Computed values

Formula	Case	Method	Remark	E$_c$ (intrinsic, max. path slope, forward) [MV/cm]	E$_c$,int from the path's maximum slope, backward direction [MV/cm]
FE-phase HfO$_2$ (Pca21) with [Y] = 12.5% of cation sites, compensating [V_O] = 3.12% of O sites and the dopants filling consecutive cation c-planes one by one	stress-free, Hf28Y4O62 cell, uniform polarization reversal with the polar and spacer layers swapping roles	r2SCAN+rVV10	this method missed its lab check; a more distorted form of the stress-free polar phase is lower; real films switch at far lower fields	9.6	7.6